First-principles data

Q: What does r²SCAN give for GdAgTe₂ [P-42₁m]?
A: The lowest optical vibration at Γ is 39 cm⁻¹.

Q: What does r2SCAN+U+rVV10 give for Mn₃Fe₄V₆O₂₄ [P-1]?
A: The lowest optical vibration at Γ is 89 cm⁻¹.

Q: What does r2SCAN+rVV10 give for In₃AlSb₄ [P-43m]?
A: The lowest optical vibration at Γ is 39 cm⁻¹ and the highest vibration at Γ, with the longitudinal shift is 301 cm⁻¹.

Task: estimate the r2SCAN+U result for orthorhombic gallium ferrite.
Answer: lowest optical vibration at Γ 90 cm⁻¹

Task: estimate the r2SCAN+rVV10 result for ScInTe3 [R3m].
Answer: lowest optical vibration at Γ 28 cm⁻¹, highest vibration at Γ, with the longitudinal shift 248 cm⁻¹ and static permittivity across the layers 11.49

Q: What does r2SCAN+rVV10 give for Mg₄Te₃S [Pmm2]?
A: The lowest optical vibration at Γ is 48 cm⁻¹, the highest vibration at Γ, with the longitudinal shift is 356 cm⁻¹ and the mean frequency of the polar vibrations is 263 cm⁻¹.

Q: What does r2SCAN+U give for Ba₂Mn(OH)₆ [P2₁/c]?
A: The lowest optical vibration at Γ is 65 cm⁻¹.

Q: What does r2SCAN+U give for double perovskite Gd₂ZnTiO₆?
A: The lowest optical vibration at Γ is 80 cm⁻¹.

Q: What does r²SCAN give for K₄MnO₄ [P-1]?
A: The lowest optical vibration at Γ is 68 cm⁻¹.

Q: What does r2SCAN+rVV10 give for cristobalite-like boron phosphate?
A: The lowest optical vibration at Γ is 249 cm⁻¹ and the highest vibration at Γ, with the longitudinal shift is 1274 cm⁻¹.

Q: What does r2SCAN+U give for alpha-Fe2O3 [R-3c]?
A: The lowest optical vibration at Γ is 174 cm⁻¹.

Task: estimate the r²SCAN result for GaTa₄Te₄Se₄ [F-43m].
Answer: lowest optical vibration at Γ -797 cm⁻¹ and highest vibration at Γ, without the longitudinal shift 266 cm⁻¹

Task: estimate the r²SCAN result for CdNpO4 [C2/m].
Answer: lowest optical vibration at Γ 72 cm⁻¹

Task: estimate the r2SCAN+rVV10 result for ScSbTe3 [R3m].
Answer: lowest optical vibration at Γ 46 cm⁻¹, highest vibration at Γ, with the longitudinal shift 248 cm⁻¹ and mean frequency of the polar vibrations 66 cm⁻¹

Q: What does r2SCAN+U+rVV10 give for Ba₂S₃ [I4₁md]?
A: The lowest optical vibration at Γ is 34 cm⁻¹ and the highest vibration at Γ, with the longitudinal shift is 478 cm⁻¹.